According to r2SCAN on HSE06 geometries, a complex of Ge at the Zr position and Ge at the Zr position (Ge_Zr–Ge_Zr) in monoclinic zirconium(IV) oxide [P21/c, monoclinic] (charge +1, spin 1/2, about Ci symmetry, nucleus: Zr with 7 O at 2.04 to 2.29 Å, 4.81 Å from the atom with the most spin, mean of 2 alike) (remark: the isotropic part lacks core polarization; in a test radical the isotropic part was over 25% off the all-electron value) has a ⁹¹Zr dipolar hyperfine term T (A∥ = a_iso + 2T) of -0.02 MHz.